Calculations on trigonal LaCrTeO6 [P-31c, No. 163] with r²SCAN+U yield a mean La Bader volume of 19.2 Å³, a mean Cr Bader volume of 7.7 Å³, a mean Te Bader volume of 8.5 Å³ and a mean O Bader volume of 14.2 Å³.

With r²SCAN, we obtain for orthorhombic Ti3AuAl2 [Cmmm, No. 65] a density of states at the Fermi level of 0.52 per eV per atom.

Calculations on CaIrGa6 [P4/mmm] with r²SCAN yield a B_0 of 83 GPa.

Calculations on FrKPo4 [P4/mmm] with r²SCAN+rVV10 yield an atomic volume of 44.8 A^3/atom.

With r²SCAN, we obtain for monoclinic LaBS3 [P21/m, No. 11] a B quadrupolar coupling magnitude of 2.41 MHz and a highest NQR transition frequency for B of 1.20 MHz.

Calculations on cubic BaSrInSbO6 [F-43m, No. 216] with r²SCAN yield a NN Sb–O separation of 1.98 angstrom, a NN In–O separation of 2.13 angstrom, a NN Ba–O separation of 2.91 angstrom and a NN Sr–O separation of 2.91 angstrom.

With r²SCAN, we obtain for Hf2CS MAX phase [P63/mmc] an elastic shear modulus of 132 GPa, a Young's modulus of elasticity of 320 GPa, a Poisson's ratio (μ) of 0.21, a volumetric mass density of 11.2 g cm⁻³, a hydrostatic bulk modulus of 183 GPa and an elastic anisotropy (universal index) of 0.07.

Calculations on triclinic Zr6ZnO [P-1, No. 2] with r²SCAN yield a product of resistivity and electron mean free path along the least favourable axis of 32.1 ×10⁻¹⁶ Ω m².

Calculations on CsRh5Te8 [C2/m] with r²SCAN+rVV10 yield a DOS at the Fermi level (SOC included) of 0.33 per eV per atom.

With r²SCAN+U, we obtain for orthorhombic Na2AlCrF8 [Cmmm, No. 65] a magnetic moment at the Cr site of 2.36 μB.

Calculations on MgIrTaO6 [P42nm] with r²SCAN yield a rate of change of the band gap with pressure of 3.6 meV/GPa, a computed derivative of the band gap with respect to ln V of -0.73 eV, a computed V(∂E_g^dir/∂V) of -0.68 eV, a logarithmic derivative of the magnetic moment with respect to volume of 0.15 and a hydrostatic bulk modulus of 201 GPa.

With r²SCAN, we obtain for Mg5RhAu2 [Pbam] a product of resistivity and electron mean free path along the least favourable axis of 21.5 ×10⁻¹⁶ Ω m².

With r²SCAN, we obtain for rhombohedral Sm2Mn2Fe15 [R-3m, No. 166] an electron occupation of the 5d subshell per samarium atom of 2.6, a centre of gravity of the occupied Sm 5d states with respect to the Fermi energy of -2.17 eV, an electron occupation of the 3d subshell per manganese atom of 5.7, a centre of gravity of the occupied Mn 3d states with respect to the Fermi energy of -2.20 eV, an electron occupation of the 3d subshell per iron atom of 6.7 and a centre of gravity of the occupied Fe 3d states with respect to the Fermi energy of -2.36 eV.

Calculations on monoclinic Ba3Sn2Bi2 [C2/m, No. 12] with HSE06 yield a computed bandgap energy of 0.00 eV.

Calculations on monoclinic SrRhPdBi2 [P21/m, No. 11] with r²SCAN+rVV10 yield a V_zz(Sr) of -2.29 ×10²¹ V/m², a quadrupole asymmetry parameter for strontium of 0.69, a Sr quadrupolar coupling magnitude of 16.9 MHz, a highest NQR transition frequency for Sr of 2.71 MHz, a V_zz(Rh) of -2.51 ×10²¹ V/m² and a quadrupole asymmetry parameter for rhodium of 0.89.

Calculations on tetragonal NiPd4Zn5 [P4/mmm, No. 123] with r²SCAN yield an ε_2 at 3 eV excluding the intraband (Drude) term of 8.5 and an ε_2 at 5 eV excluding the intraband (Drude) term of 7.7.